Simulation summary

We ran r2SCAN+rVV10 on Al7RuWSi15O42(O2)3 (P1, no. 1) and found that its largest atomic moment is 2.73 μB and its magnetisation is 0.07 T. We ran r²SCAN on a LaPtIn2(170) slab (Cmcm, no. 63) and found that its surface energy is 0.94 J/m². We ran r2SCANh on Bi8Ga14TiRuO36 (P1, no. 1) and found that its theoretical band gap is 1.51 eV. When MgBe3Te4 (Pmn21, no. 31) is calculated with r2SCAN+rVV10, the hole mass in the heaviest direction is 1.09 mₑ, the holes' distance to the next band at their edge is 0.05 eV, the holes' least distance to the next band, among the states near their edge is 0.00 eV and the distance from the holes' edge to the other spin's is 0.00 eV. We ran r²SCAN on Sm4Re3Al5 (Amm2) and found that its shear modulus is 61 GPa and its Young's modulus is 153 GPa. We ran r2SCAN+rVV10 on an ordered AlSb0.5As0.5(010) slab (Pmn21, no. 31) and found that its ionization energy is 5.04 eV. We ran r²SCAN on Ag2CdSiS4 (I-4, no. 82) and found that its formation energy is -0.57 eV per atom. When a NiScAlO4(110) slab (P4122, no. 91) is calculated with r2SCAN+U (remark: may be polar), the surface energy is 2.35 J/m². When Ni10Cu2Zn4N3 (I4/mmm, no. 139) is calculated with r²SCAN, the density is 8.40 g/cm³, the energy above competing phases is 19 meV/atom, the cohesive energy is 4.07 eV/atom and the states at Fermi level is 0.35 per eV per atom. When Cd(SH)Cl (P63mc) is calculated with r2SCAN+rVV10, the magnetic moment is 0.00 μB per atom. We ran r²SCAN on Ba4Nb6O13 (I4mm, no. 107) and found that its density is 6.67 g/cm³, its energy above competing phases is 34 meV/atom, its cohesive energy is 6.52 eV/atom and its states at Fermi level is 0.20 per eV per atom. We ran r²SCAN on an OsBe5(100) slab (F-43m, no. 216) and found that its surface energy is 2.25 J/m². When an ordered Mg4.5Zn1.5As2Te3(11-21) slab (P3m1, no. 156) is calculated with r2SCAN+rVV10, the surface energy is 0.73 J/m². When Li2Ag3Zn2AlF12 (I41/a, no. 88) is calculated with r²SCAN, the formation energy is -2.51 eV per atom. We ran r2SCAN+rVV10 on In3SbSe3 (Pm) and found that its shear modulus is 12 GPa and its Young's modulus is 31 GPa. We ran r²SCAN on Ir2SnSb (P-6m2, no. 187) and found that its magnetic moment is 0.00 μB per atom.